First-principles data

We ran DFT (r2SCAN) on O9V2Zn4 (space group P21) and found that its electron mass (along b) is 2.3 m_e, its electron mass (at 27° from the normal to the ab plane) is 4.4 m_e and its electron mass (at 27° from a) is 25 m_e. When Ba3In4Mg4 (space group Immm) is calculated with DFT (r2SCAN), the log moment slope with log volume is 0.14 and the hydrostatic bulk modulus is 31.1 GPa. When GaIr6Zn5 (space group Immm) is calculated with DFT (r2SCAN), the mean Bader basin volume (Ir) is 17.6 Å³, the mean Bader basin volume (Zn) is 9.5 Å³ and the mean Bader basin volume (Ga) is 9.6 Å³. We ran DFT (r2SCAN) on polar LiO3Os and found that its magnetic moment is 0.0 μB per atom.